Computed values

formula; symmetry; system; functional; remark; result
ordered Mg0.25Zn0.75O; Cc; -; r²SCAN; -; "shortest O–X distance (X in the first shell) 1.958 Å; distance from O to its farthest first-shell neighbor 1.993 Å"
VTiO4; P2_1/c; -; PBE; -; "shortest O–X distance (X in the first shell) 1.915 Å; distance from O to its farthest first-shell neighbor 1.989 Å"
tetragonal CsO2; -; -1% biaxial strain in the (001) plane; r²SCAN; doubtful; "shortest O–X distance (X in the first shell) 1.328 Å; distance from O to its farthest first-shell neighbor 1.328 Å"
Ge3SiO8; P2; -; PBE; -; "shortest O–X distance (X in the first shell) 1.803 Å; distance from O to its farthest first-shell neighbor 1.986 Å"
In2GeSiO7; Cm; -; PBEsol; -; "shortest O–X distance (X in the first shell) 1.613 Å; distance from O to its farthest first-shell neighbor 1.761 Å"
LuYSi2O7; C2; -; PBEsol; -; "shortest O–X distance (X in the first shell) 1.633 Å; distance from O to its farthest first-shell neighbor 1.642 Å"
Zn5CdO6; Cm; -; PBEsol; -; "shortest O–X distance (X in the first shell) 1.948 Å; distance from O to its farthest first-shell neighbor 2.174 Å"
TiZr6GeO16; C2; -; r²SCAN; -; "shortest O–X distance (X in the first shell) 1.781 Å; distance from O to its farthest first-shell neighbor 2.211 Å"
CdSnO3; C2/m; -; PBEsol; -; "shortest O–X distance (X in the first shell) 1.998 Å; distance from O to its farthest first-shell neighbor 2.301 Å"
KBa4Sb3O; I4/mcm; -; PBE; doubtful; "shortest O–X distance (X in the first shell) 2.571 Å; distance from O to its farthest first-shell neighbor 2.571 Å"
CoMn2Li2O8; C2/m; -; PBEsol; doubtful; "shortest O–X distance (X in the first shell) 1.822 Å; distance from O to its farthest first-shell neighbor 1.969 Å"
CdMg3O4; Cm; -; PBE; -; "shortest O–X distance (X in the first shell) 1.962 Å; distance from O to its farthest first-shell neighbor 2.211 Å"
LiOH; R3m; -1.5% uniaxial strain along [0001]; PBEsol; doubtful; "shortest O–X distance (X in the first shell) 0.984 Å; distance from O to its farthest first-shell neighbor 0.984 Å"
monoclinic HfO2; -; -; PBE; doubtful; shortest O–X distance (X in the first shell) 2.060 Å
ordered Mo0.5W0.5O3; P4mm; +1.5% uniaxial strain along [100]; PBEsol; doubtful; shortest O–X distance (X in the first shell) 1.702 Å
double perovskite TiLa2MgO6; -; -; PBE; -; "shortest O–X distance (X in the first shell) 1.970 Å; distance from O to its farthest first-shell neighbor 2.103 Å"
ordered Ge0.5Si0.5O2; P2_1; -; PBEsol; -; "shortest O–X distance (X in the first shell) 1.619 Å; distance from O to its farthest first-shell neighbor 1.755 Å"
ZnMg2O3; C2/m; -; PBE; -; "shortest O–X distance (X in the first shell) 2.112 Å; distance from O to its farthest first-shell neighbor 2.170 Å"
NbAlO4; P2_1/c; -; PBEsol; -; "shortest O–X distance (X in the first shell) 1.874 Å; distance from O to its farthest first-shell neighbor 2.029 Å"
HAlO2; -; freestanding sheet; PBEsol; doubtful; shortest O–X distance (X in the first shell) 0.975 Å
tetragonal BaTiO3; P4mm; -; r²SCAN; doubtful; shortest O–X distance (X in the first shell) 1.822 Å
MgCdSn2O6; Cm; -; PBE; -; "shortest O–X distance (X in the first shell) 1.995 Å; distance from O to its farthest first-shell neighbor 2.256 Å"
CdCu3O4; Pm; -; PBEsol; -; "shortest O–X distance (X in the first shell) 1.858 Å; distance from O to its farthest first-shell neighbor 2.170 Å"
ZnMg5O6; C2/m; -; PBE; -; "shortest O–X distance (X in the first shell) 2.106 Å; distance from O to its farthest first-shell neighbor 2.165 Å"